Q: What does r²SCAN give for GaAlBSb3 [Imm2]?
A: The computed band gap is 0.22 eV.